First-principles data

1. MnBi2Se4 (P-1, triclinic): PBEsol (remark: not the ground state) computed gap between the highest occupied and lowest unoccupied levels 0.106 eV
2. SnSi3Ge4 (Pm), neutral Ge vacancy (next to 3 Ge and 1 Si), 32-atom cell: LDA computed gap between the highest occupied and lowest unoccupied levels 0.000 eV
3. Mo2STe3 (P-3m1), P substituting for S, 16.7% P: rev-vdW-DF2 computed gap between the highest occupied and lowest unoccupied levels 0.000 eV
4. Mg2Si (magnesium silicide) (Fm-3m, cubic), As at the Si position, on 1 of 8 sublattice sites: LDA computed gap between the highest occupied and lowest unoccupied levels 0.000 eV